Computed values

## Fr<sub>2</sub>LuInI<sub>6</sub> in Fm-3m, #225
HSE06 results
computed direct gap E<sub>g</sub>^dir: 3.02 eV
computed band gap including spin-orbit coupling: 2.93 eV
computed min. direct gap (incl. SOC): 2.93 eV